Computed values

- substrate-free HfO2 film with a thickness of 6 cation layers, cut parallel to the (100) plane of the polar Pca21 crystal, polar axis c, 1×2 cell, bare, doped with 1 Si for Hf per 51 Å² cell, dopants in the outermost cation layer: one-shot HSE06 on r²SCAN+rVV10 orbitals and geometries (remark: not checked against measurements; the doped film is only metastable) solution energy with α-cristobalite consumed and monoclinic HfO2 released 0.201 eV per Si